Calculated properties

Within DFT (r2SCAN), the (0001) surface of Ti2P3 [P63/mmc] is found to have an E_surf of 0.84 J/m^2.
Within r²SCAN+D4, W4SbAs2Se8(0 0 1) surface [P-1] is found to have an E_surf of 0.17 J/m^2.
Within r²SCAN+rVV10, Cs2TeF4(1 0 0) surface [P4/mmm] is found to have an E_surf of 0.25 J/m^2.
Within DFT (r2SCAN), the (111) surface of MoBe2 [Fd-3m] is found to have an E_surf of 3.06 J/m^2.
Within DFT (r2SCAN), Mn2ZnC(20-21) surface [P63/mmc] is found to have an E_surf of 1.61 J/m^2.
Within DFT (r2SCAN), Ta4Ni3IrPt4(1 0 0) surface [Pm] (spin polarization neglected) is found to have an E_surf of 2.35 J/m^2.
Nb5Ru3(3 2 1) surface [Im-3m] was studied in DFT (r2SCAN), where its E_surf equals 2.59 J/m^2.
Cs6KBi3F20(3 1 0) surface [Fmm2] was studied in r²SCAN+rVV10, where its E_surf equals 0.25 J/m^2.
BSI(1 3 0) surface [Pca21] was studied in r²SCAN+rVV10, where its E_surf equals 0.19 J/m^2.
Within DFT (r2SCAN), sodalite-type SiO2(1 0 0) surface (remark: may be polar) is found to have an E_surf of 1.76 J/m^2. Experiment gives SiO2 (phase not stated) a mean surface energy of 0.287 J/m².
The (121) surface of MnPd4 [I4/m] was studied in DFT (r2SCAN), where its E_surf equals 1.50 J/m^2.
CoTe3(10-10) surface [P-31m] (spin polarization neglected) was studied in r²SCAN+rVV10, where its E_surf equals 0.51 J/m^2.
The (31-1) surface of Be2Ga2Al4O11 [C2/c] was studied in DFT (r2SCAN), where its E_surf equals 1.69 J/m^2.
Within DFT (r2SCAN), BaTi3O7(0 1 1) surface [P21/m] is found to have an E_surf of 0.83 J/m^2.
Within DFT (r2SCAN), the (-111) surface of YIn7Ge7O24(CO4) [P1] is found to have an E_surf of 1.11 J/m^2.
The (001) surface of CaAlCrO4 [Pnma] was studied in DFT (r2SCAN), where its E_surf equals 1.48 J/m^2.
Ba2CaB2N4(1 0 0) surface [C2/m] was studied in r²SCAN+rVV10, where its E_surf equals 1.18 J/m^2.
Within DFT (r2SCAN), the (031) surface of Li3Ti3V5Co8Si8 [Pmm2] (no spin) (remark: may be polar) is found to have an E_surf of 2.54 J/m^2.
Within DFT (r2SCAN), Sm3Er2Pt2Pb(0 0 1) surface [I-42m] is found to have an E_surf of 0.94 J/m^2.
Within r²SCAN+rVV10, Sn28O41Se(0 0 1) surface [P1] is found to have an E_surf of 0.12 J/m^2.
Cu2ThTi2O7(1 1 1) surface [Pnnm] was studied in DFT (r2SCAN), where its E_surf equals 1.06 J/m^2.
Within DFT (r2SCAN), the (010) surface of DyYGaAlO6 [P-1] is found to have an E_surf of 1.60 J/m^2.
Ti3SbN(3 1 0) surface [Pm-3m] was studied in DFT (r2SCAN), where its E_surf equals 1.43 J/m^2.
Within DFT (r2SCAN), In14Ge6TeS28(1 0 0) surface [P-1] is found to have an E_surf of 0.26 J/m^2.